- monoclinic Ga4P3As (Pm, #6): PET-MAD-S 1.6+D3(BJ) (machine-learned potential) Voigt–Reuss–Hill shear modulus 48.03 GPa, VRH Young's modulus 119.5 GPa, isotropic Poisson ratio (VRH) 0.244, empirically estimated Vickers hardness 7.252 GPa, longitudinal sound velocity v_l (polycrystalline) 5.608 km s⁻¹, v_t (polycrystal) 3.262 km s⁻¹
- monoclinic Cs4PdNiSb4 (C2/m, #12): PET-OMat-S (machine-learned potential) Voigt–Reuss–Hill shear modulus 6.17 GPa, VRH Young's modulus 16.20 GPa, isotropic Poisson ratio (VRH) 0.313, longitudinal sound velocity v_l (polycrystalline) 2.145 km s⁻¹, v_t (polycrystal) 1.118 km s⁻¹, θ_D^el 109.1 K
- tetragonal Cu3FeSb2 (P4mm, #99): MACE-MPA-0 (machine-learned potential) Voigt–Reuss–Hill shear modulus 29.30 GPa, VRH Young's modulus 78.90 GPa, elastic tensor component C11 110.2 GPa, elastic tensor component C12 60.79 GPa, elastic tensor component C13 76.84 GPa, elastic tensor component C33 133.9 GPa
- In3Al4As3Sb4 (R3m): PET-OMAD-S (machine-learned potential) Voigt–Reuss–Hill shear modulus 25.02 GPa, VRH Young's modulus 64.52 GPa, elastic tensor component C11 88.80 GPa, elastic tensor component C12 33.18 GPa, elastic tensor component C13 29.24 GPa, elastic tensor component C33 99.22 GPa